Computed values

Formula	Symmetry	Functional	Real part ε1 of the complex permittivity for 633 nm light	Imaginary permittivity ε″ at 633 nm
InZr3B	Pm-3m, #221	r2SCAN	17	18
TaNi6Ga	P-6m2	r2SCAN	0.32	33
Nb2Ru3Pd3	Pmmm	r2SCAN	-0.65	44
Ga3AuBa2Ge4	P-4m2, #115	r2SCAN	2.3	24
Zn9CuNi2	P-1, #2	r2SCAN	0.45	21
Pt4MgLa2Si3	P-4m2, #115	r2SCAN	-1.6	12
Sc2WB6	P6/mmm	r2SCAN	0.18	21
IrRuYP2	I-4m2, #119	r2SCAN	0.13	19